Simulation summary

At the r2SCAN+rVV10 level, C$_2$H$_4$ on hydroxylated rutile SnO$_2$(110) (4.7 terminal OH, 4.7 bridging OH per nm²) (not dissociated, surface concentration 0.78E14 cm-2) shows a deformation energy of the surface of 0.04 eV, a deformation energy of the adsorbate of 0.00 eV, an interaction energy of the deformed adsorbate and surface of -0.33 eV, a nonlocal dispersion term of the adsorption energy of -0.16 eV, a zero-point energy change on adsorption of 0.03 eV and a highest harmonic wavenumber of the adsorbate of 3222 cm-1.
At the r2SCAN+rVV10 level, the reaction MoOCl4 → MoOCl3* + Cl* at a full inhibitor layer of butylphosphonic acid (bound by BuPO3H2 → PC4H10O3* + ½ H2; 5.6 per nm²), less one molecule per cell, on bare TiN(100) (1.78 nm² cell) (remark: not checked against measurements; from a constrained structure, not a true saddle; its electronic state is in doubt) shows a transition-state energy (relative to the separated reactants) of -1.39 eV and a shift of the transition-state energy by the inhibitor (inhibited less uninhibited surface, each at its best site) of 4.07 eV.
At the r2SCAN level, the coincidence interface of Rh(111) with N-terminated wurtzite AlN(000-1) (4:3 coincidence cell, rotation angle 30°, AlN strained by -0.1% and -0.1%) (remark: an idealized interface) shows a lowest formation energy of an interfacial Rh vacancy (against bulk Rh) of 0.46 eV and a lowest formation energy of an interfacial Rh interstitial (against bulk Rh) of 4.87 eV.
At the r2SCAN+rVV10 level, monoclinic HfO$_2$, space group P21/c, doped with erbium (12.5% of cation sites) and containing 3.12% compensating oxygen vacancies (zero pressure, one Hf$_{28}$Er$_4$O$_{62}$ SQS) (remark: not checked against measurements) shows a mean optical permittivity of 4.46.
At the harmonic transition-state theory on rev-vdW-DF2 level, the reaction CN* → C* + N* on Mo/Si-terminated tetragonal MoSi2(110) (remark: this method missed its lab check on barriers) shows a log10 of the forward rate constant in s⁻¹ (200 °C) of -2.1, a log10 of the forward rate constant in s⁻¹ (300 °C) of 0.5, a log10 of the forward rate constant in s⁻¹ (400 °C) of 2.3 and a log10 of the backward rate constant in s⁻¹ (300 °C, per site at unit coverages) of -10.4.
According to LAK on r2SCAN geometries, a Ga atom (bonded to 5 O; to 6 O without the defect; 2.26 Å from the defect) at an O vacancy holding two H (charge +2; as one H on metal and a hydroxyl; the missing O was bonded to 2 In, 1 Ga and 1 Zn; nearest metals In at 2.0 Å, Zn at 2.1 Å, Ga at 2.3 Å, In at 2.8 Å and Zn at 3.2 Å) in InGaZnO$_4$ with an amorphous structure (remark: such values missed their lab check; a learned potential made the glass) has a quadrupole coupling C_Q of ⁷¹Ga of 19.1 MHz.
According to RPBE, a Si dangling bond back-bonded to three O atoms near the Si(001)/SiO$_2$ interface, model 2 (2.6 Å into the amorphous SiO2 from interface 1, total charge 0, reaction: Si• + H2 → Si-H + H) (remark: one path at one site in one model; the products have a lower arrangement; the same calculation in HSE06 missed its lab check) has a reverse barrier of 0.14 eV.
According to r2SCAN + transition-state theory, O vacancy in amorphous In–Ga–Zn–O with a cation ratio In:Ga:Zn of 3:1:1 (168-atom model no. 3) (remark: a learned potential made the glass; not checked against measurements) has a log10 of the defect's diffusivity in cm²/s (charge +2, at 100 °C) of -19.0, a log10 of the defect's diffusivity in cm²/s (charge +2, at 200 °C) of -15.5, a log10 of the defect's diffusivity in cm²/s (charge +2, at 300 °C) of -13.3 and a log10 of the defect's diffusivity in cm²/s (charge +2, at 400 °C) of -11.7.
At the r2SCAN+rVV10 level, Zn-doped wurtzite Al$_{0.75}$Sc$_{0.25}$N with 6.25% cation substitution and compensating N vacancies on 2.08% of N sites (zero pressure, one Al$_{33}$Sc$_{12}$Zn$_3$N$_{47}$ SQS) shows a mean Bader charge of Al of 2.49 e, a mean Bader charge of Sc of 1.89 e, a mean Bader charge of Zn of 1.03 e and a mean Bader charge of N of -2.30 e.
According to r2SCAN ΔSCF on HSE06+D3(BJ) geometries, an O atom (bonded to 3 Al at 1.76 to 1.83 Å; 5.9 Å into the amorphous Al2O3 from the interface) in a stack of amorphous Al2O3 on monolayer WSe2 (remark: atoms' shifts narrowly missed their lab check; one small model of the interface) has a core-level O 1s binding-energy shift (relative to the mean line inside the amorphous Al2O3) of 0.55 eV.
According to ωB97M-V//ωB97X-D3(BJ), the gas-phase protolysis Ir(MeCp)(chd) + HCOOH → Ir(HCOO)(chd) + MeCpH (MeCpH: 1-methylcyclopentadiene, chd: 1,3-cyclohexadiene) (remark: this method missed its lab check on activation energies) has an activation enthalpy at 298 K (from separated reactants, singlet path) of 141.6 kJ/mol.
According to r2SCAN ΔSCF on r2SCAN+rVV10 geometries, a surface O atom (bonded to 3 Hf; 4.6 Å below the adsorbate-free surface's top heavy atom; one of 3 alike) beside reacted F2 (split into 2 × F (on Hf)) on fluorinated monoclinic HfO$_2$(-111) surface (18.3 F/nm²) (surface coverage 0.76 nm⁻²) (remark: its lab check passed, but had no case like this; the surface is metastable, as it has a lower form; other products may be lower) has a core-level O 1s binding energy (from the vacuum level of the adsorbate-free surface, calibrated to one measured line) of 537.39 eV, a core-level O 1s binding-energy shift (relative to the substrate's own line) of -0.45 eV, an initial-state part of the O 1s shift (relative to the substrate's own line) of -0.33 eV and a final-state (screening) part of the O 1s shift (relative to the substrate's own line) of -0.12 eV.